Calculated properties

Crystal  Case  Functional  Remark  E(+2/+1) − EV, with EV of amorphous InGaZnO4 [eV]
interstitial-type C defect near the boundary of non-crystalline SiO2 on non-crystalline InGaZnO4  a-InGaZnO4, 1.4 Å from interface 2, bonding 1 Ga + 2 O (charge +2) / 2 O + 1 Zn (charge 0)  DFT-r2SCAN  one site in one model; one charge is only metastable; the glass itself may hold the carrier; includes a wider rearrangement of the stack; not converged with the cell's size; the same calculation in HSE06 missed its lab check  2.16